Computed values

1. Ga2AlNP2 (P3m1): PBEsol calculated band gap 0.00 eV
2. Al3As2P (P6_3mc): PET-MAD-S 1.6 (machine-learned potential) elastic constant C44 34.65 GPa, Poisson's ratio (Hill average) 0.255, Vickers hardness (empirical estimate) 6.435 GPa, longitudinal speed of sound in a polycrystal 6.288 km/s, transverse speed of sound in a polycrystal 3.608 km/s, elastic Debye temperature 425.0 K